Compound, Symmetry, Case, Method, Remark, Result
monoclinic Ta3Nb3W, No. 8, -, r2SCAN meta-GGA, -, average DOS within approximately ±0.4 eV of the Fermi level 1.158 states/eV per atom; energy relative to the composition-weighted average of Ta6W and Nb6W in their C2/m forms 6.309 meV per atom
Sn2GeSi, P63mc, "neutral Ge-on-Si antisite, 32-atom cell", DFT (PBEsol), -, average DOS within approximately ±0.4 eV of the Fermi level 0.240 states/eV per atom
AuSn2Sb, R3m, -, HSE06 hybrid DFT, doubtful, average DOS within approximately ±0.4 eV of the Fermi level 0.448 states/eV per atom
tetragonal Sc5AuAl4, No. 123, -, HSE06 hybrid DFT, -, average DOS within approximately ±0.4 eV of the Fermi level 0.472 states/eV per atom
orthorhombic TiRuSi, No. 62, "neutral Ti_Si center, 24-atom cell", r2SCAN meta-GGA, "doubtful: the average over energy may be far from the value at the Fermi level itself, and can even change the other way", average DOS within approximately ±0.4 eV of the Fermi level 0.545 states/eV per atom
A15 Mo3Ge, -, "Ni_Ge center, 12.5% Ni", r2SCAN meta-GGA, -, average DOS within approximately ±0.4 eV of the Fermi level 0.489 states/eV per atom
orthorhombic LiUFe4P4, No. 65, -, HSE06 hybrid DFT, -, average DOS within approximately ±0.4 eV of the Fermi level 0.414 states/eV per atom
monoclinic Nb4Ru, No. 12, -, HSE06 hybrid DFT, -, average DOS within approximately ±0.4 eV of the Fermi level 0.543 states/eV per atom
orthorhombic CaAgAu3P2, No. 38, -, r2SCAN meta-GGA, -, average DOS within approximately ±0.4 eV of the Fermi level 0.177 states/eV per atom
ZrCu7Al5, Cm, "Zn substituting for Al (next to 5 Al, 8 Cu and 1 Zr), 1 in 10", DFT (PBEsol), -, average DOS within approximately ±0.4 eV of the Fermi level 0.316 states/eV per atom
L12 FePd3, -, "Sb_Fe center, 11.1% Sb", r2SCAN meta-GGA, -, average DOS within approximately ±0.4 eV of the Fermi level 0.706 states/eV per atom; degree of spin polarisation around E_F -45.10 %; net magnetic moment of the simulation cell (spin only) 35.5 Bohr magnetons; largest on-site spin moment 3.595 Bohr magnetons
Ca2PtGe2, C2/m, -, HSE06 hybrid DFT, -, average DOS within approximately ±0.4 eV of the Fermi level 0.320 states/eV per atom
orthorhombic Ti3AuC, No. 63, -, HSEsol, -, average DOS within approximately ±0.4 eV of the Fermi level 0.483 states/eV per atom
tetragonal vanadyl molybdate, No. 85, "Gd_Mo center, 1 in 4", r2SCAN meta-GGA, "doubtful: the average over energy may be far from the value at the Fermi level itself, and can even change the other way", average DOS within approximately ±0.4 eV of the Fermi level 0.163 states/eV per atom
Sc5PtPd2, Fmmm, -, HSE12s, -, average DOS within approximately ±0.4 eV of the Fermi level 0.824 states/eV per atom
hexagonal MoIr3, No. 194, "Ta_Mo center, 1 in 6", DFT (PBEsol), -, average DOS within approximately ±0.4 eV of the Fermi level 0.569 states/eV per atom
monoclinic TiVSn2S8, No. 12, -, HSE06 hybrid DFT, -, average DOS within approximately ±0.4 eV of the Fermi level 0.044 states/eV per atom; degree of spin polarisation around E_F 27.23 %; largest on-site spin moment 1.047 Bohr magnetons
Mg9LaSc2, C2/m, "neutral Sc vacancy, 36-atom cell", r2SCAN meta-GGA, -, average DOS within approximately ±0.4 eV of the Fermi level 0.780 states/eV per atom
trigonal HfV2B6, No. 162, "Ga_B center, 1 in 18", TM, -, average DOS within approximately ±0.4 eV of the Fermi level 0.429 states/eV per atom
trigonal HfMoAs, No. 157, "Ga_As center (9-fold site), 1 in 9", HSE12s, -, average DOS within approximately ±0.4 eV of the Fermi level 0.461 states/eV per atom
monoclinic Al10As3P5Sb2, No. 6, -, DFT (PBEsol), -, average DOS within approximately ±0.4 eV of the Fermi level 0.292 states/eV per atom; energy relative to the composition-weighted average of Al5As4Sb and Al5P4Sb in their R-3m forms 8.165 meV per atom
cubic TiNb3, No. 225, "neutral V_Nb center (next to 8 Nb), 32-atom cell", v2-sregTM, -, average DOS within approximately ±0.4 eV of the Fermi level 1.371 states/eV per atom
LaPd2Rh2Hg, Imm2, -, DFT (PBEsol), -, average DOS within approximately ±0.4 eV of the Fermi level 0.973 states/eV per atom; energy relative to the composition-weighted average of LaPd4Hg and LaRh4Hg in their F-43m forms 36.07 meV per atom
cubic Ta3Pd, No. 223, "neutral C_i center, 32-atom cell", r²SCAN+SOC, -, average DOS within approximately ±0.4 eV of the Fermi level 0.854 states/eV per atom
ScCu2Al, Fm-3m, "Ti substituting for Sc, 1 in 8", r2SCAN meta-GGA, -, average DOS within approximately ±0.4 eV of the Fermi level 0.348 states/eV per atom
tetragonal Ba2Au3Sn4As, No. 115, -, DFT (PBEsol), -, average DOS within approximately ±0.4 eV of the Fermi level 0.387 states/eV per atom
MgCu9In2, C2/m, -, BEEF-vdW, -, average DOS within approximately ±0.4 eV of the Fermi level 0.365 states/eV per atom
Ca3Cu6As3SbP2, P31m, -, DFT (PBEsol), -, average DOS within approximately ±0.4 eV of the Fermi level 0.587 states/eV per atom; energy relative to the composition-weighted average of CaCu2AsSb and CaCu2AsP in their P3m1 forms 1.14 meV per atom
orthorhombic Cu4Sn3Bi, No. 25, -, DFT-LDA, -, average DOS within approximately ±0.4 eV of the Fermi level 0.357 states/eV per atom
orthorhombic Hf3AlN, No. 63, "Ru_Hf center (15-fold site), 1 in 18", r²SCAN+D3(BJ)-ATM, -, average DOS within approximately ±0.4 eV of the Fermi level 0.455 states/eV per atom
ZrCo2Al, Fm-3m, "Sc substituting for Zr, 1 in 8", r2SCAN meta-GGA, -, average DOS within approximately ±0.4 eV of the Fermi level 0.446 states/eV per atom; degree of spin polarisation around E_F 54.16 %; net magnetic moment of the simulation cell (spin only) 7.003 Bohr magnetons; largest on-site spin moment 0.741 Bohr magnetons
Ba3Pt3Ga, P-1, -, DFT (PBEsol), -, average DOS within approximately ±0.4 eV of the Fermi level 0.457 states/eV per atom